| Compound | Symmetry | Theory | Result |
|---|---|---|---|
| C₄H₁₀CdCl₄F₆N₂ | C2/c, no. 15 | r2SCAN+rVV10 | formation energy -1.01 eV per atom |
| C₁₅H₁₂N₄O₂ | P1̄, no. 2 | r2SCAN+rVV10 shifted to the HSE06 gap | refractive index at 589 nm (at 18° from a) 1.55; refractive index at 589 nm (at 34° from b) 2.07; refractive index at 589 nm (at 52° from c) 2.73 |